* melilite-type CdGe2OS6Sr2: DFT (PBEsol) elastic constant C44 15.03 GPa, highest zone-centre vibration of the computed cell 654.9 cm⁻¹, Poisson's ratio (Hill average) 0.317, longitudinal speed of sound in a polycrystal 4.280 km/s, transverse speed of sound in a polycrystal 2.216 km/s, elastic Debye temperature 257.6 K
* IrNb8 (No. 139): DFT (r2SCAN) lattice constant a 9.763 Å, lattice constant c 3.299 Å, density 9.882 g/cm³, mean distance to the nearest neighbour 2.807 Å, shortest distance between two atoms 2.802 Å